Calculations on La$_3$InO$_6$ (Cmc2$_1$) with hybrid DFT (HSE06) yield a calculated E$_g$ (direct) of 4.42 eV and a calculated band gap including spin-orbit coupling of 4.24 eV.

Calculations on RhBiSb (P21/c) with DFT (r2SCAN) yield a density ρ of 10.20 g/cm^3, a decomposition energy (negative if stable) of -11 meV per atom, a cohesive energy of 3.78 eV atom⁻¹ and a DOS(E$_F$) of 0.09 per eV per atom.

With DFT (r2SCAN), we obtain for the (110) surface of La2Zn3Ga5 (P-4m2) a γ$_{surf}$ of 1.18 J/m^2.

Calculations on wurtzite-stannite CZGeS with HSE06+D3 yield a magnetic moment per atom of 0.00 μ_B/atom.